Calculated properties

La2CrPdAs2O2 in P-4m2 by DFT (r2SCAN) -> cell volume per atom 18.7 A^3/atom